First-principles data

PET-OMAD-S+D3(BJ) (machine-learned potential) predicts that BeZn2Te3 (P3m1) has a volume of 25 Å³ per atom.

r²SCAN predicts that a Cr dopant on a Co site in monoclinic Pb₂CoTeO₆ (C2/m) (1 in 4) (remark: doubtful: the moment doesn't fit the electron count, so bands are partly filled on this k-mesh) has a net spin moment of the cell of 11.44 μB and a largest spin moment on one atom of 2.609 μB.

HSE gives the (11-20) surface of CsCrSe2 (R-3m) (5.8 Å film) a calculated band gap of 0.0 eV.

r2SCAN+SOC predicts that the (11-20) surface of LaPtPdIn (P-6m2) (4.6 Å film) (remark: doubtful: it includes the strain energy of another functional's geometry) has a surface energy of 1.1 J/m².

PBEsol+SOC predicts that a (100)-oriented slab of NbPt (about 9 Å thick, with Ta for the outermost Nb) has a work function of 5.0 eV.

r²SCAN gives tetragonal MnFe₂Al₃ (P4/mmm) (remark: doubtful: it relaxed to a cell whose proportions differ from the given one's by over 8%) a lowest optical phonon at the zone centre (negative if imaginary) of 130.4 cm⁻¹.

PET-OMat-S (machine-learned potential) predicts that hexagonal Hf₆CrSnPb (P6̄) has a shear modulus (Hill average) of 44.12 GPa, a Young's modulus (Hill average) of 115.4 GPa, a highest zone-centre vibration of the computed cell of 273.4 cm⁻¹, an energy of mixing from Hf6CrSn2 and Hf6CrPb2 in the P-62m structure of 0.256 meV/atom, a Poisson's ratio (Hill average) of 0.308 and a longitudinal speed of sound in a polycrystal of 3.572 km/s.

GGA-PBEsol predicts that a (101̄0)-oriented slab of Y₄PdZn₂Al (about 7 Å thick ({211} on the underlying cubic axes), with Ga for the outermost Al) has a calculated band gap of 0.0 eV.

HSE predicts that monoclinic Sr₂Ag₂ZrSe₅ (C2/m) has a density of 5.726 g/cm³, a mean distance to the nearest neighbour of 2.755 Å, a lattice constant a of 13.55 Å, a lattice constant b of 4.055 Å, a lattice constant c of 10.70 Å and a β of the conventional cell of 120.1 °.

r2SCAN+rVV10 predicts that a neutral Sb vacancy (next to 1 Co and 3 Fe) in rhombohedral Ti₂FeCoSb₂ (R3m) (24-atom cell) (remark: doubtful) has a spin polarisation near the Fermi level of -42.49 %, a net spin moment of the cell of 3.032 μB and a largest spin moment on one atom of 2.349 μB.

r²SCAN gives orthorhombic W₂IrRh₅ (Amm2) an elastic Debye temperature of 433.2 K.

PET-OMat-S (machine-learned potential) predicts that tetragonal Ba₂LaRh (P4/nmm) has a shear modulus (Hill average) of 10.11 GPa, a Young's modulus (Hill average) of 25.35 GPa, an elastic constant C11 of 40.58 GPa, an elastic constant C12 of 13.65 GPa, an elastic constant C13 of 5.92 GPa and an elastic constant C33 of 27.17 GPa.

HSE predicts that a hexagonal BaPt(112̄0) slab (P6₃/mmc) (5.0 Å film) (remark: doubtful: it includes the strain energy of another functional's geometry) has a surface energy of 0.5 J/m².

HSE predicts that NaLiRu2O6 (C2) (remark: doubtful) has a calculated band gap of 1.1 eV.

N12 gives a neutral interstitial H atom in rhombohedral RbTlC₂O₆ (R3̄) (30-atom cell) a net spin moment of the cell of 0.998 μB and a largest spin moment on one atom of 0.298 μB.

r2SCAN+D3(BJ) gives an isolated sheet of trigonal RhTeBr (P3m1) (1 layer) a mean distance to the nearest neighbour of 2.598 Å, a height between the outermost atoms of 2.948 Å and a lattice constant a of 3.735 Å.

GGA-PBEsol gives a trigonal La₂Pd₆Al(101̄0) slab (P3̄m1) (19.8 Å film) a work function of 3.4 eV.

r²SCAN gives a (11-20) film of CdInSbSe (about 9 Å thick (on the ordered crystal's own axes), with Bi for the outermost Sb) an electron affinity of 3.6 eV.

GGA-PBEsol predicts that a trigonal Rb₃HCl₂(101̄0) slab (P3̄m1) (11.7 Å film) has a surface energy of 0.3 J/m².

r²SCAN gives an isolated sheet of Bi₂Se₂Te (remark: doubtful) an electron affinity of 4.5 eV.

HSE gives a sheet of CrAlSe3 (Cmc21) (2 layers) a calculated band gap of 1.3 eV.

PET-MAD-S 1.6 (machine-learned potential) predicts that tetragonal BeZnSn₂As₄ (I4̄) has a shear modulus (Hill average) of 37.49 GPa, a Young's modulus (Hill average) of 93.25 GPa, an elastic constant C11 of 94.55 GPa, an elastic constant C12 of 42.52 GPa, an elastic constant C13 of 43.97 GPa and an elastic constant C33 of 95.33 GPa.

GGA-PBEsol gives a neutral O interstitial in Mg2Cd4S3Se3 (P3m1) (36-atom cell) a calculated widest gap near the Fermi level of 0.993 eV and a calculated gap between filled and empty levels of 0.993 eV.

vdW-DF-C09 gives trigonal PbCdSnS₃ (P3m1) a calculated widest gap near the Fermi level of 0.435 eV and a calculated gap between filled and empty levels of 0.435 eV.